DFT results

Calculations on Fe2 Ga3 (space group P-3m1) with PBEsol (remark: without LO-TO splitting) yield a top zone-centre optical mode of 301 1/cm.
With PBEsol, we obtain for Y2Ir3Ga (space group P63/mmc) (remark: without LO-TO splitting) a top zone-centre optical mode of 259 1/cm.
Calculations on FeCo4Al3 (space group P4/mmm) with r²SCAN (remark: without LO-TO splitting) yield a top zone-centre optical mode of 413 1/cm.
With MACE-MPA-0 (machine-learned potential), we obtain for Ca5 Ga1 (space group P4/mmm) (remark: without LO-TO splitting) a top zone-centre optical mode of 159 1/cm.
Calculations on Au1 Br7 Cs2 (space group I4/mmm) with PBEsol (remark: without LO-TO splitting) yield a top zone-centre optical mode of 243 1/cm.
With MACE-MPA-0 (machine-learned potential), we obtain for VP4 (space group C2/m) (remark: without LO-TO splitting) a top zone-centre optical mode of 463 1/cm.
With PET-OMat-S (machine-learned potential), we obtain for Cu1 Hf1 Pd1 Si2 (space group I-4m2) (remark: without LO-TO splitting) a top zone-centre optical mode of 518 1/cm.
With SevenNet-0 (machine-learned potential), we obtain for HfPd2Cu (space group I4/mmm) (remark: without LO-TO splitting) a top zone-centre optical mode of 161 1/cm.
Calculations on Cd2Zn3SSe4 (space group C2) with PBEsol (remark: without LO-TO splitting) yield a top zone-centre optical mode of 302 1/cm.
With r²SCAN, we obtain for Au6 Bi1 Sn3 (space group Cmc21) (remark: without LO-TO splitting) a top zone-centre optical mode of 153 1/cm.
Calculations on Hf5 In1 Ru4 (space group P4/mmm) with PBEsol (remark: without LO-TO splitting) yield a top zone-centre optical mode of 213 1/cm.
With SevenNet-l3i5 (machine-learned potential), we obtain for Al3 V2 (space group P4/m) (remark: without LO-TO splitting) a top zone-centre optical mode of 346 1/cm.